CuCdGe₂As₄ (I4̄), -1.2% biaxial strain parallel to (001) by MS1 (remark: doubtful: the average over energy may be far from the value at the Fermi level itself, and can even change the other way) => DOS near EF (about ±0.2 eV) 0.441 states/eV per atom
Sr₂IrPtO₆ (P3̄m1) by PBEsol => DOS near EF (about ±0.2 eV) 0.715 states/eV per atom
SbNiF₆ (R3̄), at 6 GPa by BLYP+SOC => DOS near EF (about ±0.2 eV) 0.299 states/eV per atom, highest spin magnetic moment among all atomic sites 1.489 μB, maximum absolute site-resolved orbital moment m_orb 0.122 μB
Pd₅Au (P4/mmm) by PBEsol => DOS near EF (about ±0.2 eV) 1.711 states/eV per atom, G_VRH 50.76 GPa, Young's modulus (Voigt–Reuss–Hill average) 140.4 GPa, single-crystal elastic constant C11 284.2 GPa, single-crystal elastic constant C12 136.5 GPa, single-crystal elastic constant C13 182.3 GPa
YGe₃ (Cmcm), at 2 GPa by LDA => DOS near EF (about ±0.2 eV) 0.304 states/eV per atom
Fe₃Co₃Ni (I4mm), +2.4% biaxial strain parallel to (110) by PBEsol => DOS near EF (about ±0.2 eV) 0.950 states/eV per atom, spin polarisation in the vicinity of the Fermi level -48.30 %, highest spin magnetic moment among all atomic sites 2.498 μB, strain energy per atom 5.144 meV/atom, direction-averaged in-plane stress σip (positive for tension) 2.859 GPa
ε-NbN (P6₃/mmc) by r2SCAN => DOS near EF (about ±0.2 eV) 0.561 states/eV per atom
Ba₂TiBiSe₆ (R3̄), lattice fixed to that of Sr₂TiBiSe₆ by r2SCAN-L (remark: doubtful: the average over energy may be far from the value at the Fermi level itself, and can even change the other way) => DOS near EF (about ±0.2 eV) 0.623 states/eV per atom